{"compound": "trigonal Mg3P2 (magnesium phosphide)", "space_group": "P-3m1", "system": "(11-20) face, 6.2-Å-thick slab", "method": "PBE", "electron affinity [eV]": 3.94}
{"compound": "TiAl2", "system": "(010) film, about 12 Å thick", "method": "r2SCAN", "density of states within about 0.2 eV of the Fermi level [states/eV per atom]": 0.427}
{"compound": "3R-CuAlO2", "system": "substitutional cadmium impurity at the aluminum site, sublattice concentration 1/7", "method": "PBEsol", "net spin moment of the cell [μB]": 1, "largest spin moment on one atom [μB]": 0.112}
{"compound": "trigonal Rb2SnF6 (rubidium tin fluoride)", "space_group": "P-3m1", "system": "(11-20) face, 9.3-Å-thick slab", "method": "r2SCAN", "remark": "doubtful: it includes the strain energy of another functional's geometry", "surface energy [J/m2]": 0.32}